Simulation summary

* gaseous In(SiH3)2, name: bis(silyl)indium: ωB97M-V//ωB97X-D3(BJ) In 5p character of the vertically ionized orbital 50 %, In 5s character of the vertically ionized orbital 16 %, Si 3p character of the vertically ionized orbital 14 %, H 1s character of the vertically ionized orbital 8 %, hole-orbital weight outside the occupied free-atom shells (vertical ionization) 9 %, root-mean-square orbital radius r_rms of the electron removed by vertical ionization 2.2 angstrom